Compound & System & Method & Remark & Result \\
\hline
glassy GeS₂ & reaction Ge-S + NH3 → Ge-NH2 + H-S of one molecule with one Ge-S bond, at one 2.22 Å bond picked as typical, with the attacked Ge bonded to 4 S, and the leaving S to 2 Ge at an angle of 100° to the bond, in the product & r²SCAN+rVV10 & a learned potential made the glass; other bonds change too & Ge–S distance for the scissile bond (attacked to departing atom) 4.01 angstrom; Ge···N separation of the attacked centre and the guest molecule's N 1.81 angstrom; interatomic distance between the reacting molecule's N and the migrating H 3.44 angstrom; distance of the transferred hydrogen atom from the leaving sulfur atom 1.35 angstrom \\
α-quartz SiO2(0001) with 9.7 F per nm², after adsorbing 4.2 HF per nm² & reaction HF(g) → HF(surface, split or whole), 1.44 nm² cell & HSE06//r²SCAN+rVV10 & not checked against measurements; a rebuilt layer, which a real surface needn't reach & average reaction energy from zero to this coverage -0.46 eV; mean energy of reaction for raising the coverage from 2.8 per nm² to this value -0.50 eV \\